Simulation summary

Crystal & Symmetry & Case & Method & Reflectance (589 nm) [%] & n(589 nm) & Imaginary part of the refractive index at 589 nm & n(193 nm) & Imaginary part of the refractive index at 193 nm \\
\hline
Ni$_2$SiV & P2$_1$/m & external pressure of 10 GPa & GGA-PBEsol & 58.84 & 3.665 & 3.723 & 1.796 & 1.988 \\